Computed values

At the HSE06 on r2SCAN geometries level, Fe replacing Si at the 90° Lomer dislocation in silicon (Si) [#227] (Burgers vector 1/2⟨110⟩, line along ⟨110⟩, glide plane (001), core structure: 5/7 ring, one defect per 15.4 Å of line) (remark: the same calculation in r2SCAN missed its lab check; the crystal between the cell's cores is strongly sheared) shows an Eb to the dislocation (Eb > 0 attractive), EF − E_VBM = 0.23 eV of 1.09 eV and an Eb to the dislocation (Eb > 0 attractive), EF − E_VBM = 0.93 eV of 1.27 eV.